DFT results

crystal	symmetry	case	method	result
YK2SbTe4	P2/m, monoclinic	neutral Y antisite on the Sb site (Y_Sb), 32-atom cell, from the pure elements	GGA-PBEsol	formation energy -3.6 eV
Al3TmB4O12	R32, rhombohedral	neutral B vacancy (V_B) (site 1 of 2), 40-atom cell	GGA-PBEsol	calculated gap between filled and empty levels 0.000 eV